At the GGA-PBEsol level, Al8P2As4BiSb (I-42m) (on the lattice of Ga8P2As4BiSb) (remark: doubtful) shows a hole mass (harmonic mean over directions) of 0.356 m_e.